{"compound": "KNa2P9", "space_group": "P1", "method": "hybrid DFT (HSE06)", "E_f [eV/atom]": -0.34}
{"compound": "ZnGeTeO6", "space_group": "P4_2nm", "method": "DFT (r2SCAN)", "net spin moment [Bohr magnetons per atom]": 0.00}
{"compound": "KLaSn3Se5", "space_group": "R3m", "method": "DFT (r2SCAN)", "E_f [eV/atom]": -1.07}
{"compound": "Sr2BiScO6", "space_group": "P2_1/c", "method": "DFT (r2SCAN)", "E_f [eV/atom]": -2.68}
{"compound": "Cu2AuNbTe4", "space_group": "P-42m", "method": "r2SCAN+rVV10", "ρ [g/cc]": 7.13, "energy above the lowest-energy combination of other phases [meV atom⁻¹]": -7, "cohesive energy of the solid [eV/atom]": 3.92}
{"compound": "Y2Os3Ge5", "space_group": "C2/c", "method": "r2SCAN, with independent particles", "imaginary part of the film's refractive index at 193 nm": 2.48, "real part of the film's complex refractive index at 193 nm": 2.15, "absorber thickness for OD = 3 at λ = 193 nm [nm]": 42}
{"compound": "LiZr3N4", "space_group": "I4/mmm", "method": "DFT (PBEsol)", "resistivity ρ at 300 K [uOhm cm]": 19.9}
{"compound": "Ni3Zn2Ga", "space_group": "P-3m1", "method": "DFT (r2SCAN)", "E_f [eV/atom]": -0.30}
{"compound": "Mg4Ag3AuSb4", "space_group": "I-4c2", "method": "r2SCAN+rVV10", "E_f [eV/atom]": -0.28}
{"compound": "Lu3ZrHgTl3", "space_group": "R-3m", "method": "DFT (r2SCAN)", "largest atom-resolved magnetic moment [μB]": 0.54, "μ_0M_s [T]": 0.00, "magnitude of the spin polarization at the Fermi level [%]": 0.00, "energetic preference for ferromagnetism over the lowest-lying alternative ordering [meV per magnetic atom]": -9.9}
{"compound": "Zr2Sn", "space_group": "P6_3/mmc", "method": "DFT (PBEsol)", "net spin moment [Bohr magnetons per atom]": 0.00}
{"compound": "double perovskite barium indium tantalate", "method": "DFT (r2SCAN)", "r2SCAN electronic dielectric constant": 4.34}
{"compound": "MnGe7O16", "space_group": "Cmmm", "method": "hybrid DFT (HSE06)", "remark": "the magnetic order is undecided", "net spin moment [Bohr magnetons per atom]": 0.12}
{"compound": "GaMo2ReO8", "space_group": "Cm", "method": "DFT (r2SCAN)", "E_f [eV/atom]": -1.97}
{"compound": "Be2PoTe", "space_group": "I-42d", "system": "(110) surface plane", "method": "DFT (r2SCAN)", "surface formation energy [J/m²]": 0.39}
{"compound": "Zr6PbTe", "space_group": "Pm-3", "system": "(110) surface plane", "method": "r2SCAN+rVV10", "surface formation energy [J/m²]": 1.53}
{"compound": "ordered Zr0.5Ti0.5RuRhAl", "space_group": "R-3m", "method": "hybrid DFT (HSE06)", "ρ [g/cc]": 8.64, "energy above the lowest-energy combination of other phases [meV atom⁻¹]": 10}
{"compound": "CsSbCl3", "space_group": "Pm-3m", "method": "r2SCAN+rVV10", "computed bandgap energy [eV]": 0.00}
{"compound": "ZnGaON", "space_group": "P3m1", "method": "DFT (r2SCAN)", "E_f [eV/atom]": -1.14}
{"compound": "dititanium trioxide (Ti2O3)", "space_group": "C2/c", "method": "r2SCAN+U", "ρ [g/cc]": 4.39, "experiment": "Ti2O3 (trigonal, R-3c): density = 4.6 g/cm³"}
{"compound": "ordered Sn0.5Ge0.5S", "space_group": "Pmn2_1", "system": "(021) surface plane", "method": "r2SCAN+rVV10", "surface formation energy [J/m²]": 0.38}
{"compound": "ZnInON", "space_group": "Pca21", "method": "hybrid DFT (HSE06)", "computed bandgap energy [eV]": 1.34}
{"compound": "Hf2MoO6", "space_group": "P-1", "method": "r2SCAN+U", "remark": "the magnetic order is undecided", "net spin moment [Bohr magnetons per atom]": 0.22}
{"compound": "CsW2O6", "space_group": "Fd-3m", "method": "r2SCAN+rVV10", "plasma frequency along the a axis [eV]": 1.01, "ωp,b [eV]": 1.01, "ωp,c [eV]": 1.01, "maximum directional plasma frequency ωp,max [eV]": 1.01}